Simulation summary

Crystal & Symmetry & Case & Method & Remark & Formation energy [eV] \\
\hline
tetragonal Sn$_{4}$In$_{3}$AgBa$_{2}$ & P$\bar{4}$m2 & neutral $\mathrm{Ag_{In}}$ (5-fold site), 30-atom cell, from the pure elements & optB88-vdW & doubtful: it includes the strain energy of another functional's geometry & -0.43 \\
rhombohedral ZnNiIrSr & R3m & neutral $\mathrm{v_{Zn}}$, 32-atom cell, from the pure elements & DFT-r2SCAN & - & 1.49 \\
orthorhombic Ga$_{5}$Ti$_{3}$ & Pmmm & neutral $\mathrm{Ga_{Ti}}$ (next to 10 Ga and 2 Ti), 32-atom cell, Ga-rich & DFT-PBEsol & - & 0.64 \\
monoclinic strontium stannate (SrSnO$_{3}$) & P2$_{1}$/m & neutral $\mathrm{v_{O}}$ (site 1 of 3), 30-atom cell, from the pure elements & DFT-HSE06 & - & 2.61 \\
tetragonal Bi$_{3}$Pd$_{4}$ & I4/mmm & neutral $\mathrm{C_{i}}$, 35-atom cell, Pd-rich & DFT-HSE06 & doubtful: it includes the strain energy of another functional's geometry & 4.46 \\
monoclinic ordered W$_{0.25}$Mo$_{0.75}$P$_{1.5}$As$_{0.5}$ & Cm & neutral $\mathrm{W_{As}}$ (next to 3 Mo and 1 P), 36-atom cell, from the pure elements & DFT-HSE06 & doubtful: it includes the strain energy of another functional's geometry & 3.93 \\
Rb2ScInCl6 & R-3 & neutral H interstitial, 30-atom cell, from the pure elements & AM05 & doubtful: it includes the strain energy of another functional's geometry & 1.75 \\
trigonal ZnBeMgTe$_{3}$ & P3m1 & neutral $\mathrm{v_{Te}}$ (next to 3 Be and 1 Zn), 24-atom cell, from the pure elements & DFT-HSE06 & - & 3.59 \\
trigonal ordered Hf$_{0.25}$Zr$_{0.75}$Sb$_{0.5}$As$_{0.5}$ & P3m1 & neutral $\mathrm{Hf_{Sb}}$ (next to 3 Hf and 3 Zr), 32-atom cell, from the pure elements & r2SCAN+rVV10 & - & 5.14 \\
trigonal Al$_{3}$Pt$_{2}$Y & P$\bar{3}$m1 & neutral $\mathrm{N_{i}}$, 54-atom cell, from the pure elements & BEEF-vdW & doubtful: it includes the strain energy of another functional's geometry & -1.02 \\
CsFeMo2O8 & P-3 & neutral Cu interstitial, 36-atom cell, from the pure elements & AM05 & not the ground state; doubtful: it includes the strain energy of another functional's geometry & 0.87 \\
tetragonal Nb$_{4}$TiC$_{4}$ & I4/m & neutral $\mathrm{Ti_{Nb}}$, 36-atom cell, from the pure elements & r2SCAN+D3(BJ) & - & -0.76 \\
TiCo2B4 & Immm & neutral Co vacancy, 35-atom cell, from the pure elements & DFT-PBEsol & - & 2.75 \\
tetragonal AuPd$_{9}$Ta$_{2}$ & P4/mmm & neutral $\mathrm{v_{Pd}}$ (site 4 of 4), 24-atom cell, from the pure elements & DFT-PBEsol & - & 2.13 \\
monoclinic Al$_{2}$Si$_{2}$O$_{7}$ & P2$_{1}$/c & neutral $\mathrm{Si_{Al}}$, 44-atom cell, from the pure elements & DFT-PBEsol & - & 4.23 \\
tetragonal BiUTe & P4/nmm & neutral $\mathrm{U_{Bi}}$, 24-atom cell, from the pure elements & MACE-MPA-0 (machine-learned potential) & - & 1.33 \\
orthorhombic TiHf$_{2}$GeO$_{8}$ & Pmmm & neutral $\mathrm{v_{O}}$ (next to 1 Hf and 2 Ti), 36-atom cell, from the pure elements & r2SCAN+D3(BJ) & - & 5.91 \\
orthorhombic CaBa$_{5}$ & Amm2 & neutral $\mathrm{Ba_{Ca}}$, 36-atom cell, Ca-rich & DFT-HSE06 & doubtful: it includes the strain energy of another functional's geometry & -0.03 \\
MgAgF4 & P21/c & neutral H interstitial, 24-atom cell, from the pure elements & DFT-HSE06 & doubtful: it includes the strain energy of another functional's geometry & -2.12 \\
Ru2PtAg & Cm & neutral Ru-on-Pt antisite, 36-atom cell, from the pure elements & PET-OMAD-S (machine-learned potential) & - & 0.62 \\
orthorhombic Cu$_{2}$NiCo$_{5}$ & Pmm2 & neutral $\mathrm{Co_{Cu}}$ (next to 10 Co and 2 Cu), 32-atom cell, from the pure elements & DFT-HSE06 & doubtful: it includes the strain energy of another functional's geometry & -0.67 \\
monoclinic CdLiRbS$_{2}$ & C2/m & neutral $\mathrm{v_{S}}$ (5-fold site), 30-atom cell, from the pure elements & vdW-DF-cx & doubtful: it includes the strain energy of another functional's geometry & 3.01 \\
CuFeSe2 & P-42m & neutral Ar interstitial, 32-atom cell, from the pure elements & DFT-PBEsol & - & 3.16 \\
orthorhombic Sn$_{4}$As$_{3}$S & Cmmm & neutral $\mathrm{S_{Sn}}$ (next to 5 As and 1 S), 32-atom cell, from the pure elements & DFT-HSE06 & doubtful: it includes the strain energy of another functional's geometry & 0.76 \\